Calculated properties

Calculations on solid Nb(C11H19N2)3Cl2 (C11H19N2 has SMILES CC(C)(C)c1cc(C(C)(C)C)[n-]n1) (molecular crystal, space group P21/c, 4 formula units per primitive cell) with rev-vdW-DF2 yield a Nb-Cl bond length (avg.) of 2.445 Å, a Nb-N bond length (avg.) of 2.119 Å, a min. intermol. C-H dist. of 2.69 Å, an intermolecular d_min(H···H) of 2.12 Å and a min. intermol. Cl-H dist. of 2.83 Å.